{"formula": "VSeTe", "sg": "P-3m1", "case": "P-3m1 order with 25% unlike pairs", "xc": "PBE+D3(BJ)", "formation energy per atom [eV per atom]": -0.49}
{"formula": "Mn2AsBr", "sg": "R3m", "xc": "r2SCAN+rVV10", "remark": "doubtful: it includes the strain energy of another functional's geometry", "formation energy per atom [eV per atom]": -0.38}